First-principles data

isolated neutral Hf–Pb atom pair, lowest-energy state found, with respect to the isolated atoms by scalar-relativistic Hartree-Fock (remark: not checked against measurements; lacks spin-orbit coupling, which matters here) -> interatomic potential energy U(r) at r = 1.2 Å 145.9 eV, interatomic potential energy U(r) at r = 1.3 Å 98.25 eV, interatomic potential energy U(r) at r = 1.4 Å 66.94 eV, interatomic potential energy U(r) at r = 1.5 Å 45.80 eV, interatomic potential energy U(r) at r = 1.6 Å 31.50 eV, interatomic potential energy U(r) at r = 1.8 Å 14.89 eV
isolated neutral As–Xe atom pair, lowest-energy state found, with respect to the isolated atoms by scalar-relativistic Hartree-Fock (remark: not checked against measurements) -> interatomic potential energy U(r) at r = 3.5 Å 0.234 eV, interatomic potential energy U(r) at r = 3.75 Å 0.121 eV
isolated neutral Zn–Xe atom pair, lowest-energy state found, with respect to the isolated atoms by scalar-relativistic MP2 (remark: not checked against measurements) -> interatomic potential energy U(r) at r = 0.45 Å 3257.0 eV, interatomic potential energy U(r) at r = 0.5 Å 2335.1 eV, interatomic potential energy U(r) at r = 0.6 Å 1298.6 eV, interatomic potential energy U(r) at r = 0.7 Å 774.1 eV, interatomic potential energy U(r) at r = 0.8 Å 471.2 eV, interatomic potential energy U(r) at r = 0.9 Å 287.8 eV
an isolated pair of neutral Ca and Xe atoms, lowest electronic state found, relative to the separate atoms by scalar-relativistic MP2 (remark: not checked against measurements) -> interatomic potential energy U(r) at r = 0.6 Å 1059.2 eV, interatomic potential energy U(r) at r = 0.7 Å 639.5 eV, interatomic potential energy U(r) at r = 0.8 Å 414.1 eV, interatomic potential energy U(r) at r = 0.9 Å 282.2 eV, interatomic potential energy U(r) at r = 1 Å 197.4 eV, interatomic potential energy U(r) at r = 1.1 Å 138.6 eV
isolated neutral Kr–Ag atom pair, lowest-energy state found, with respect to the isolated atoms by scalar-relativistic LDA (remark: not checked against measurements) -> interatomic potential energy U(r) at r = 1.3 Å 50.56 eV, interatomic potential energy U(r) at r = 1.4 Å 33.12 eV, interatomic potential energy U(r) at r = 1.5 Å 21.69 eV, interatomic potential energy U(r) at r = 1.6 Å 14.13 eV, interatomic potential energy U(r) at r = 1.8 Å 5.865 eV, interatomic potential energy U(r) at r = 2 Å 2.323 eV
isolated neutral S–Pd atom pair, lowest-energy state found, with respect to the isolated atoms by scalar-relativistic ωB97M-V (remark: not checked against measurements) -> interatomic potential energy U(r) at r = 1.2 Å 38.00 eV, interatomic potential energy U(r) at r = 1.3 Å 22.87 eV, interatomic potential energy U(r) at r = 1.4 Å 13.24 eV, interatomic potential energy U(r) at r = 1.5 Å 7.025 eV, interatomic potential energy U(r) at r = 1.6 Å 3.037 eV, interatomic potential energy U(r) at r = 1.8 Å -0.982 eV
isolated neutral K–Tl atom pair, lowest-energy state found, with respect to the isolated atoms by scalar-relativistic MP2 (remark: not checked against measurements) -> interatomic potential energy U(r) at r = 0.9 Å 274.5 eV
isolated neutral Zn–La atom pair, lowest-energy state found, with respect to the isolated atoms by scalar-relativistic LDA (remark: not checked against measurements) -> interatomic potential energy U(r) at r = 0.7 Å 763.0 eV, interatomic potential energy U(r) at r = 0.8 Å 452.0 eV, interatomic potential energy U(r) at r = 0.9 Å 270.7 eV, interatomic potential energy U(r) at r = 1 Å 167.4 eV, interatomic potential energy U(r) at r = 1.1 Å 107.3 eV, interatomic potential energy U(r) at r = 1.2 Å 70.60 eV
isolated neutral Ni–Ta atom pair, lowest-energy state found, with respect to the isolated atoms by scalar-relativistic r²SCAN (remark: not checked against measurements) -> interatomic potential energy U(r) at r = 0.35 Å 7308.4 eV, interatomic potential energy U(r) at r = 0.4 Å 4916.8 eV, interatomic potential energy U(r) at r = 0.45 Å 3418.3 eV, interatomic potential energy U(r) at r = 0.5 Å 2443.5 eV, interatomic potential energy U(r) at r = 0.6 Å 1305.5 eV, interatomic potential energy U(r) at r = 0.7 Å 705.1 eV
isolated neutral Cu–Ta atom pair, lowest-energy state found, with respect to the isolated atoms by scalar-relativistic CCSD(T) (remark: not checked against measurements; lacks spin-orbit coupling, which matters here) -> interatomic potential energy U(r) at r = 1.5 Å 12.36 eV, interatomic potential energy U(r) at r = 1.6 Å 7.403 eV, interatomic potential energy U(r) at r = 1.8 Å 2.101 eV, interatomic potential energy U(r) at r = 2 Å -0.211 eV, interatomic potential energy U(r) at r = 2.2 Å -1.154 eV
isolated neutral Pt–Pb atom pair, lowest-energy state found, with respect to the isolated atoms by scalar-relativistic LDA (remark: not checked against measurements) -> interatomic potential energy U(r) at r = 0.45 Å 8271.8 eV, interatomic potential energy U(r) at r = 0.5 Å 5753.6 eV, interatomic potential energy U(r) at r = 0.6 Å 3022.0 eV, interatomic potential energy U(r) at r = 0.7 Å 1704.9 eV, interatomic potential energy U(r) at r = 0.8 Å 1002.5 eV, interatomic potential energy U(r) at r = 0.9 Å 609.9 eV
an isolated pair of neutral Ne and Ag atoms, lowest electronic state found, relative to the separate atoms by scalar-relativistic PBE0 (remark: not checked against measurements) -> interatomic potential energy U(r) at r = 0.2 Å 8720.5 eV, interatomic potential energy U(r) at r = 0.25 Å 5364.7 eV, interatomic potential energy U(r) at r = 0.3 Å 3506.6 eV, interatomic potential energy U(r) at r = 0.35 Å 2423.0 eV, interatomic potential energy U(r) at r = 0.4 Å 1744.2 eV, interatomic potential energy U(r) at r = 0.45 Å 1271.6 eV
isolated neutral Ne–Kr atom pair, lowest-energy state found, with respect to the isolated atoms by scalar-relativistic Hartree-Fock (remark: the same calculation in r2SCAN missed its lab check on noble gases' repulsion below 80 eV) -> interatomic potential energy U(r) at r = 1.6 Å 9.642 eV, interatomic potential energy U(r) at r = 1.8 Å 4.936 eV, interatomic potential energy U(r) at r = 2 Å 2.462 eV, interatomic potential energy U(r) at r = 2.2 Å 1.208 eV, interatomic potential energy U(r) at r = 2.4 Å 0.587 eV, interatomic potential energy U(r) at r = 2.6 Å 0.283 eV
isolated neutral I–W atom pair, lowest-energy state found, with respect to the isolated atoms by scalar-relativistic CCSD(T) (remark: not checked against measurements; lacks spin-orbit coupling, which matters here) -> interatomic potential energy U(r) at r = 2 Å 1.956 eV, interatomic potential energy U(r) at r = 2.2 Å -1.457 eV, interatomic potential energy U(r) at r = 2.4 Å -2.779 eV
an isolated pair of neutral Ag and Sb atoms, lowest electronic state found, relative to the separate atoms by scalar-relativistic MP2 (remark: not checked against measurements) -> interatomic potential energy U(r) at r = 1.3 Å 72.41 eV, interatomic potential energy U(r) at r = 1.4 Å 45.79 eV, interatomic potential energy U(r) at r = 1.5 Å 28.78 eV, interatomic potential energy U(r) at r = 1.6 Å 17.82 eV, interatomic potential energy U(r) at r = 1.8 Å 6.104 eV, interatomic potential energy U(r) at r = 2 Å 1.193 eV
isolated neutral Pd–Pb atom pair, lowest-energy state found, with respect to the isolated atoms by scalar-relativistic r²SCAN (remark: not checked against measurements; lacks spin-orbit coupling, which matters here) -> interatomic potential energy U(r) at r = 2 Å 0.391 eV, interatomic potential energy U(r) at r = 2.2 Å -1.929 eV, interatomic potential energy U(r) at r = 2.4 Å -2.537 eV
an isolated pair of neutral Si and Ga atoms, lowest electronic state found, relative to the separate atoms by scalar-relativistic CCSD(T) (remark: not checked against measurements) -> interatomic potential energy U(r) at r = 1.2 Å 28.43 eV, interatomic potential energy U(r) at r = 1.3 Å 18.85 eV, interatomic potential energy U(r) at r = 1.4 Å 12.18 eV, interatomic potential energy U(r) at r = 1.5 Å 7.515 eV, interatomic potential energy U(r) at r = 1.6 Å 4.264 eV, interatomic potential energy U(r) at r = 1.8 Å 0.558 eV
isolated neutral Co–Os atom pair, lowest-energy state found, with respect to the isolated atoms by scalar-relativistic CCSD(T) (remark: not checked against measurements; lacks spin-orbit coupling, which matters here) -> interatomic potential energy U(r) at r = 1 Å 137.4 eV, interatomic potential energy U(r) at r = 1.1 Å 80.98 eV, interatomic potential energy U(r) at r = 1.2 Å 47.36 eV, interatomic potential energy U(r) at r = 1.3 Å 27.39 eV, interatomic potential energy U(r) at r = 1.4 Å 15.66 eV, interatomic potential energy U(r) at r = 1.5 Å 8.867 eV
isolated neutral Ir–Pb atom pair, lowest-energy state found, with respect to the isolated atoms by scalar-relativistic r²SCAN (remark: not checked against measurements) -> interatomic potential energy U(r) at r = 1 Å 374.6 eV, interatomic potential energy U(r) at r = 1.1 Å 239.8 eV
isolated neutral Ga–Au atom pair, lowest-energy state found, with respect to the isolated atoms by scalar-relativistic ωB97M-V (remark: not checked against measurements) -> interatomic potential energy U(r) at r = 0.8 Å 506.1 eV, interatomic potential energy U(r) at r = 0.9 Å 311.6 eV, interatomic potential energy U(r) at r = 1 Å 196.4 eV, interatomic potential energy U(r) at r = 1.1 Å 124.7 eV, interatomic potential energy U(r) at r = 1.2 Å 78.45 eV, interatomic potential energy U(r) at r = 1.3 Å 48.78 eV
an isolated pair of neutral As and Bi atoms, lowest electronic state found, relative to the separate atoms by scalar-relativistic LDA (remark: not checked against measurements; lacks spin-orbit coupling, which matters here) -> interatomic potential energy U(r) at r = 1.8 Å 2.545 eV, interatomic potential energy U(r) at r = 2 Å -2.316 eV, interatomic potential energy U(r) at r = 2.2 Å -4.097 eV
isolated neutral K–Ba atom pair, lowest-energy state found, with respect to the isolated atoms by scalar-relativistic LDA (remark: not checked against measurements) -> interatomic potential energy U(r) at r = 3.25 Å 0.203 eV, interatomic potential energy U(r) at r = 3.5 Å -0.063 eV, interatomic potential energy U(r) at r = 3.75 Å -0.248 eV
an isolated pair of neutral K and Ta atoms, lowest electronic state found, relative to the separate atoms by scalar-relativistic LDA (remark: not checked against measurements; lacks spin-orbit coupling, which matters here) -> interatomic potential energy U(r) at r = 2.8 Å -1.143 eV
isolated neutral He–Mn atom pair, lowest-energy state found, with respect to the isolated atoms by scalar-relativistic PBE0 (remark: not checked against measurements) -> interatomic potential energy U(r) at r = 0.25 Å 749.6 eV, interatomic potential energy U(r) at r = 0.3 Å 493.6 eV, interatomic potential energy U(r) at r = 0.35 Å 335.3 eV, interatomic potential energy U(r) at r = 0.4 Å 234.6 eV, interatomic potential energy U(r) at r = 0.45 Å 168.9 eV, interatomic potential energy U(r) at r = 0.5 Å 124.8 eV
an isolated pair of neutral Sr and W atoms, lowest electronic state found, relative to the separate atoms by scalar-relativistic PBE0 (remark: not checked against measurements) -> interatomic potential energy U(r) at r = 0.35 Å 9513.1 eV, interatomic potential energy U(r) at r = 0.4 Å 6528.0 eV, interatomic potential energy U(r) at r = 0.45 Å 4600.9 eV, interatomic potential energy U(r) at r = 0.5 Å 3270.9 eV, interatomic potential energy U(r) at r = 0.6 Å 1713.8 eV, interatomic potential energy U(r) at r = 0.7 Å 973.6 eV
an isolated pair of neutral He and Hg atoms, lowest electronic state found, relative to the separate atoms by scalar-relativistic Hartree-Fock (remark: not checked against measurements) -> interatomic potential energy U(r) at r = 1.4 Å 6.259 eV, interatomic potential energy U(r) at r = 1.5 Å 4.574 eV, interatomic potential energy U(r) at r = 1.6 Å 3.393 eV, interatomic potential energy U(r) at r = 1.8 Å 1.926 eV, interatomic potential energy U(r) at r = 2 Å 1.119 eV, interatomic potential energy U(r) at r = 2.2 Å 0.656 eV
isolated neutral Ar–Ga atom pair, lowest-energy state found, with respect to the isolated atoms by scalar-relativistic PBE0 (remark: not checked against measurements) -> interatomic potential energy U(r) at r = 3 Å 0.052 eV, interatomic potential energy U(r) at r = 3.25 Å 0.008 eV
isolated neutral H–Te atom pair, lowest-energy state found, with respect to the isolated atoms by scalar-relativistic MP2 (remark: not checked against measurements) -> interatomic potential energy U(r) at r = 0.6 Å 72.97 eV, interatomic potential energy U(r) at r = 0.7 Å 44.59 eV, interatomic potential energy U(r) at r = 0.8 Å 27.06 eV, interatomic potential energy U(r) at r = 0.9 Å 15.77 eV, interatomic potential energy U(r) at r = 1 Å 8.459 eV, interatomic potential energy U(r) at r = 1.1 Å 3.761 eV
isolated neutral As–Ta atom pair, lowest-energy state found, with respect to the isolated atoms by scalar-relativistic Hartree-Fock (remark: not checked against measurements; lacks spin-orbit coupling, which matters here) -> interatomic potential energy U(r) at r = 1 Å 189.5 eV, interatomic potential energy U(r) at r = 1.1 Å 122.0 eV, interatomic potential energy U(r) at r = 1.2 Å 79.21 eV, interatomic potential energy U(r) at r = 1.3 Å 51.60 eV, interatomic potential energy U(r) at r = 1.4 Å 33.77 eV, interatomic potential energy U(r) at r = 1.5 Å 22.12 eV
an isolated pair of neutral Mn and Ge atoms, lowest electronic state found, relative to the separate atoms by scalar-relativistic r²SCAN (remark: not checked against measurements) -> interatomic potential energy U(r) at r = 0.6 Å 694.2 eV, interatomic potential energy U(r) at r = 0.7 Å 413.7 eV, interatomic potential energy U(r) at r = 0.8 Å 255.8 eV, interatomic potential energy U(r) at r = 0.9 Å 158.6 eV, interatomic potential energy U(r) at r = 1 Å 98.71 eV, interatomic potential energy U(r) at r = 1.1 Å 62.35 eV
isolated neutral Al–Fe atom pair, lowest-energy state found, with respect to the isolated atoms by scalar-relativistic r²SCAN (remark: not checked against measurements) -> interatomic potential energy U(r) at r = 1.6 Å 2.873 eV, interatomic potential energy U(r) at r = 1.8 Å 0.159 eV, interatomic potential energy U(r) at r = 2 Å -1.183 eV, interatomic potential energy U(r) at r = 2.2 Å -1.827 eV
isolated neutral Na–Mo atom pair, lowest-energy state found, with respect to the isolated atoms by scalar-relativistic PBE0 (remark: not checked against measurements) -> interatomic potential energy U(r) at r = 0.2 Å 8699.9 eV, interatomic potential energy U(r) at r = 0.25 Å 5384.9 eV, interatomic potential energy U(r) at r = 0.3 Å 3505.8 eV, interatomic potential energy U(r) at r = 0.35 Å 2398.9 eV, interatomic potential energy U(r) at r = 0.4 Å 1714.4 eV, interatomic potential energy U(r) at r = 0.45 Å 1261.8 eV